Relaxed structures from a DFT study of the reaction Si-O + HBr → Si-Br + H-O of one molecule with one Si-O bond in amorphous Si4O5N2

They can include metastable forms, forms that only their symmetry keeps from distorting, and reference structures, such as a clean host or a free molecule. Many lattices were held, and may come from another functional. Learned potentials proposed many of the starting structures, and made any amorphous part.

A cell of the film after the reaction (1 Br, 1 H, 20 N, 50 O and 40 Si atoms), relaxed in r2SCAN+rVV10:
112
Lattice="11.6007 0.2662 -0.1371 0.2662 11.3805 0.1104 -0.1371 0.1104 11.2703" pbc="T T T"
O 8.326 2.916 0.245
N 5.714 4.028 0.48
O 10.556 6.447 0.509
Si 4.733 7.841 0.479
Si 4.074 3.398 0.627
O 5.846 6.682 0.607
O 3.022 4.629 0.677
Si 2.213 6.027 0.858
O 3.294 7.223 0.87
O 10.102 9.205 1.027
Si 4.381 10.625 1.091
Si 7.148 3.433 1.264
O 4.868 9.128 1.436
O 5.224 0.188 1.639
N 0.163 0.623 1.607
O 2.968 11.06 1.744
N 9.031 11.58 1.665
O 4.048 2.567 2.014
Si 11.079 5.999 1.956
Si 10.234 0.911 2.203
O 8.051 4.418 2.249
O 10.741 4.413 2.182
Si 9.411 10.024 2.24
N 6.675 2.208 2.339
N 1.204 5.956 2.295
Si 1.507 0.083 2.601
Si 5.149 1.507 2.565
Si 7.894 1.129 2.812
N 9.402 2.128 3.018
Si 9.412 3.848 2.958
O 10.154 6.84 2.972
O 10.653 10.778 3.239
N 8.702 9.096 3.452
O 1.475 10.108 3.604
O 1.829 1.254 3.656
O 2.102 3.85 3.766
Si 1.729 5.418 3.871
O 6.234 8.648 3.945
O 4.605 1.062 4.011
N 7.547 11.503 4.044
Si 9.702 7.885 4.095
Si 7.319 9.909 4.279
Si 11.738 10.127 4.34
O 9.615 4.42 4.471
O 3.024 6.191 4.492
Si 1.844 2.524 4.663
N 11.217 8.562 4.749
N 0.432 5.596 5.05
Si 11.027 4.49 5.266
O 8.934 7.143 5.295
N 0.337 2.745 5.421
Si 4.158 0.98 5.531
Si 5.855 8.386 5.518
O 11.649 11.201 5.53
O 4.28 8.177 5.695
N 3.08 2.292 5.87
Si 3.304 6.927 5.928
Si 0.346 7.096 5.948
N 6.713 9.792 5.957
O 3.496 11.061 6.04
O 6.584 7.181 6.364
O 1.858 7.536 6.364
O 5.453 0.867 6.52
Si 8.162 7.199 6.734
N 10.728 4.348 6.958
O 3.971 5.948 7.036
Si 0.037 2.637 7.13
Si 11.631 11.274 7.143
H 8.256 0.972 7.198
N 11.01 7.225 7.241
Si 6.553 10.938 7.155
O 11 1.444 7.42
Si 2.896 2.524 7.571
O 8.699 8.507 7.569
Si 3.042 10.939 7.604
O 8.074 11.557 7.633
N 8.618 5.894 7.712
O 10.645 10.131 7.696
Si 10.325 5.713 7.846
O 1.487 10.585 7.779
O 6.273 4.621 7.867
O 1.38 2.962 7.962
Si 4.707 5.003 8.135
Si 10.259 8.591 8.06
O 3.893 3.625 8.151
O 3.868 9.725 8.249
N 3.107 1.02 8.36
Si 7.674 4.876 8.675
N 6.341 10.444 8.787
O 8.664 3.622 9.019
O 10.789 5.654 9.388
Si 7.775 11.384 9.425
Si 4.869 9.941 9.515
O 8.737 1.087 9.577
O 4.67 5.649 9.639
Br 6.052 1.711 9.846
N 10.576 8.394 9.759
Si 2.955 1.035 10.084
O 7.26 5.549 10.11
Si 8.998 2.538 10.201
O 4.864 8.497 10.243
O 8.563 10.135 10.174
Si 11.149 6.878 10.387
O 1.372 0.894 10.472
O 10.579 2.338 10.633
O 11.127 10.996 10.618
Si 10.059 9.763 10.711
N 4.091 10.997 10.681
O 3.405 2.457 10.761
Si 5.805 5.565 10.824
O 1.135 6.495 10.853
Si -0.083 0.772 11.123

A cell of the film with the gas or its products, at a minimum along the reaction's path (1 Br, 1 H, 20 N, 50 O and 40 Si atoms), relaxed in r2SCAN+rVV10:
112
Lattice="11.5754 -0.0399 0.2041 -0.0436 11.2367 -0.0769 0.205 -0.0752 11.602" pbc="T T T"
O 8.978 1.319 0.346
N 1.162 5.15 0.279
O 4.779 6.053 0.342
Si 11.497 6.298 0.256
O 3.219 8.776 0.331
O 0.687 7.763 0.386
O 8.984 8.052 0.452
Si 10.438 0.602 0.557
O 6.346 0.938 1.09
Si 1.986 8.31 1.254
O 6.113 8.809 1.39
N 10.297 5.988 1.527
Si 2.367 0.128 1.736
Si 4.162 6.04 1.845
Si 1.829 5.413 1.91
Si 9.49 7.509 1.895
O 11.108 3.178 1.985
N 2.662 6.916 1.994
N 1.517 9.81 2.031
O 3.913 11.113 1.977
N 11.182 0.42 2.114
N 3.275 4.503 2.185
Si 5.234 0.834 2.276
N 1.943 1.71 2.426
O 10.562 8.669 2.428
Si 0.213 1.935 2.615
Si 10.699 4.666 2.604
O 4.665 2.28 2.713
O 5.383 6.637 2.741
Si 6.461 7.873 2.673
Si 11.464 10.023 2.679
Br 8.558 10.802 2.687
N 8.13 7.349 2.922
Si 3.183 2.929 2.958
H 7.257 0.089 3.146
N 0.608 5.311 3.105
O 5.951 0.127 3.57
O 9.648 4.306 3.823
N 6.512 8.71 4.205
O 11.436 10.253 4.274
N 11.4 2.334 4.472
N 2.72 3.108 4.61
Si 8.048 7.932 4.556
Si 0.544 5.856 4.73
Si 6.151 10.269 4.727
O 8.614 1.997 4.847
Si 9.843 3.07 4.89
O 9.134 9.021 4.966
Si 1.086 3.016 5.242
O 10.666 6.611 5.283
Si 10.347 9.974 5.405
N 1.436 7.09 5.507
O 7.304 11.029 5.585
O 0.624 4.527 5.65
O 8.007 6.804 5.711
O 4.889 10.308 5.709
Si 8.484 0.861 6.033
O 9.913 0.12 6.096
O 4.456 1.598 6.06
Si 3.27 2.676 6.192
Si 11.45 7.575 6.373
O 9.823 3.529 6.463
O 11.061 9.114 6.55
N 1.641 2.29 6.698
Si 4.741 0.251 6.884
Si 1.933 7.137 7.148
O 2.691 8.544 7.229
O 3.809 3.733 7.296
Si 7.993 6.61 7.311
N 8.369 1.544 7.595
O 7.176 5.259 7.628
O 3.4 11.031 7.625
O 2.856 6.011 7.744
N 0.316 7.226 7.793
O 5.943 0.429 7.944
Si 9.533 2.797 7.907
O 7.141 7.849 7.898
O 9.416 6.558 8.088
Si 3.451 9.527 8.194
Si 1.009 2.435 8.287
Si 3.017 4.576 8.43
O 4.999 9.094 8.378
O 10.957 2.293 8.471
O 6.283 2.963 8.481
Si 6.96 1.494 8.577
Si 7.208 4.229 8.87
Si 5.924 7.918 8.938
O 8.774 3.75 9
N 1.542 3.9 9.046
Si 10.581 7.174 9.085
O 1.689 1.226 9.166
O 5.04 6.6 9.184
O 9.879 8.559 9.645
O 2.8 9.545 9.646
N 3.683 4.644 10.018
O 7.246 1.271 10.153
O 6.567 4.83 10.231
Si 5.08 5.51 10.404
O 11.018 6.289 10.393
O 6.534 8.084 10.429
Si 2.179 4.098 10.686
Si 1.723 1.272 10.783
Si 9.35 9.234 11.037
Si 3.524 10.01 11.005
O 5.147 10.24 11.013
N 7.878 10.159 11.183
O 11.715 1.371 11.322
O 2.398 2.641 11.336
Si 7.734 0.611 11.544
Si 6.423 9.302 11.464
O 10.525 10.249 11.502
N 2.596 0.073 11.606

A cell of the film with the gas or its products, at a minimum along the reaction's path (1 Br, 1 H, 20 N, 50 O and 40 Si atoms), relaxed in r2SCAN+rVV10:
112
Lattice="11.5754 -0.0399 0.2041 -0.0436 11.2367 -0.0769 0.205 -0.0752 11.602" pbc="T T T"
O 8.977 1.341 0.33
N 1.158 5.156 0.279
O 4.77 6.066 0.346
Si 11.494 6.303 0.257
O 0.679 7.771 0.385
O 3.216 8.79 0.352
O 8.984 8.073 0.465
Si 10.43 0.623 0.561
O 6.344 0.946 1.091
Si 1.971 8.325 1.26
O 6.142 8.824 1.41
N 10.292 5.992 1.526
Si 2.379 0.138 1.732
Si 4.144 6.043 1.846
Si 1.819 5.42 1.913
Si 9.492 7.511 1.902
O 3.918 11.131 1.946
O 11.1 3.192 1.991
N 2.649 6.925 1.998
N 1.49 9.837 2.021
N 11.104 0.448 2.155
N 3.264 4.509 2.187
Si 5.259 0.829 2.314
N 1.929 1.712 2.42
O 10.565 8.661 2.443
H 7.404 10.098 2.433
Si 0.203 1.95 2.623
Si 10.692 4.677 2.611
O 4.664 2.286 2.707
O 5.367 6.634 2.748
Si 6.45 7.855 2.693
Si 11.437 10.037 2.683
Br 8.527 10.939 2.682
N 8.128 7.354 2.927
Si 3.185 2.926 2.955
N 0.601 5.323 3.109
O 5.88 0.106 3.599
O 9.642 4.322 3.83
N 6.522 8.73 4.198
O 11.429 10.267 4.28
N 11.401 2.355 4.479
N 2.724 3.103 4.61
Si 8.049 7.951 4.561
Si 0.545 5.866 4.735
Si 6.149 10.307 4.717
O 8.63 2.007 4.851
Si 9.846 3.09 4.901
O 9.133 9.055 4.929
Si 1.092 3.027 5.246
O 10.665 6.613 5.294
Si 10.345 9.985 5.415
N 1.433 7.105 5.51
O 7.311 11.039 5.597
O 0.638 4.539 5.656
O 8.016 6.833 5.723
O 4.922 10.28 5.756
Si 8.482 0.874 6.039
O 9.914 0.132 6.105
O 4.452 1.583 6.064
Si 3.273 2.666 6.192
Si 11.448 7.578 6.383
O 9.823 3.555 6.47
O 11.038 9.111 6.56
N 1.64 2.293 6.7
Si 4.747 0.241 6.896
Si 1.938 7.145 7.15
O 2.701 8.547 7.235
O 3.811 3.728 7.295
Si 7.997 6.629 7.321
N 8.368 1.566 7.598
O 7.178 5.278 7.635
O 3.402 11.035 7.641
O 2.861 6.01 7.732
N 0.322 7.236 7.801
Si 9.532 2.817 7.912
O 7.147 7.866 7.912
O 5.943 0.443 7.96
O 9.421 6.575 8.094
Si 3.454 9.53 8.205
Si 1.006 2.444 8.288
Si 3.02 4.579 8.425
O 5.004 9.108 8.399
O 10.953 2.31 8.475
O 6.283 2.983 8.485
Si 6.958 1.513 8.579
Si 7.209 4.247 8.877
O 8.774 3.77 9.007
N 1.544 3.908 9.044
Si 5.929 7.93 8.951
Si 10.585 7.186 9.092
O 1.671 1.232 9.17
O 5.04 6.615 9.193
O 9.885 8.572 9.657
O 2.801 9.533 9.657
N 3.683 4.655 10.015
O 7.244 1.285 10.153
O 6.566 4.845 10.239
Si 5.077 5.521 10.408
O 11.013 6.294 10.397
O 6.545 8.088 10.443
Si 2.18 4.108 10.684
Si 1.727 1.282 10.785
Si 9.357 9.25 11.047
Si 3.523 10.015 11.012
O 5.149 10.237 11.017
N 7.882 10.175 11.205
O 2.409 2.651 11.33
O 11.726 1.389 11.354
Si 7.724 0.633 11.547
Si 6.427 9.312 11.468
O 10.532 10.268 11.507
N 2.592 0.078 11.6

A cell of the film after the reaction (1 Br, 1 H, 20 N, 50 O and 40 Si atoms), relaxed in r2SCAN+rVV10:
112
Lattice="11.5754 -0.0399 0.2041 -0.0436 11.2367 -0.0769 0.205 -0.0752 11.602" pbc="T T T"
N 1.172 5.156 0.239
Si 11.489 6.284 0.229
O 4.738 6.085 0.306
O 3.175 8.78 0.279
O 8.971 1.285 0.384
O 0.657 7.761 0.36
O 8.99 8.011 0.427
Si 10.427 0.577 0.594
O 6.324 0.948 1.04
Si 1.952 8.326 1.221
O 6.107 8.731 1.369
N 10.303 5.967 1.505
Si 2.381 0.117 1.733
Si 4.143 6.056 1.818
Si 1.814 5.438 1.877
Si 9.491 7.485 1.879
O 11.094 3.173 1.991
N 2.645 6.941 1.969
N 1.473 9.832 1.997
O 3.939 11.113 1.992
N 11.063 0.418 2.187
Si 5.231 0.898 2.208
N 3.246 4.525 2.155
N 1.909 1.694 2.405
O 10.539 8.653 2.422
Si 0.175 1.922 2.628
O 4.624 2.34 2.584
Si 10.7 4.667 2.601
O 5.383 6.59 2.723
Si 6.474 7.821 2.668
Si 11.409 10.021 2.685
Br 8.202 10.792 2.832
Si 3.14 2.95 2.901
N 8.145 7.292 2.907
N 0.612 5.318 3.087
O 5.75 0.454 3.77
O 9.667 4.336 3.842
N 6.517 8.643 4.198
O 11.435 10.195 4.286
H 5.175 0.953 4.429
N 11.414 2.356 4.482
Si 8.064 7.887 4.539
N 2.748 3.078 4.58
Si 6.426 10.306 4.586
Si 0.576 5.862 4.715
O 8.661 2.039 4.888
Si 9.876 3.116 4.92
O 9.123 8.994 5.003
Si 1.117 3.014 5.232
O 10.705 6.606 5.296
Si 10.346 9.946 5.425
N 1.475 7.098 5.485
O 0.687 4.532 5.637
O 5.119 10.274 5.611
O 8.035 6.747 5.683
O 7.376 11.078 5.664
O 4.493 1.499 5.888
O 9.979 0.119 6.115
Si 8.569 0.895 6.061
Si 3.304 2.592 6.145
Si 11.5 7.568 6.38
O 9.871 3.578 6.494
O 11.068 9.092 6.575
N 1.672 2.247 6.67
Si 4.85 0.165 6.784
Si 1.995 7.061 7.121
O 3.888 3.555 7.312
Si 8.036 6.599 7.285
O 2.817 8.418 7.276
O 3.452 10.959 7.443
N 8.418 1.581 7.617
O 7.229 5.249 7.635
O 2.906 5.854 7.576
N 0.386 7.198 7.793
O 5.939 0.494 7.924
Si 9.575 2.833 7.934
O 7.174 7.835 7.864
O 9.467 6.58 8.048
Si 3.52 9.515 8.151
Si 1.045 2.399 8.269
Si 3.079 4.485 8.381
O 5.079 9.147 8.384
O 10.994 2.289 8.472
O 6.336 2.984 8.54
Si 6.995 1.508 8.579
Si 7.259 4.254 8.904
Si 5.966 7.924 8.91
O 8.828 3.781 9.042
N 1.587 3.864 9.009
O 5.025 6.636 9.148
Si 10.626 7.17 9.065
O 1.7 1.192 9.168
O 9.934 8.556 9.643
O 2.849 9.642 9.587
N 3.715 4.633 9.976
O 7.282 1.227 10.143
O 6.59 4.898 10.232
Si 5.083 5.544 10.372
O 11.018 6.256 10.364
O 6.579 8.056 10.403
Si 2.202 4.102 10.651
Si 1.736 1.264 10.788
Si 9.375 9.207 11.039
Si 3.549 10.023 10.979
O 5.176 10.203 11.027
N 7.897 10.125 11.194
O 2.401 2.648 11.318
O 11.735 1.325 11.369
Si 7.747 0.572 11.543
Si 6.449 9.253 11.463
O 10.534 10.223 11.538
N 2.645 0.09 11.608
